[r2SCAN+U] calcite-type FeBO3: computed electronic band gap = 2.63 eV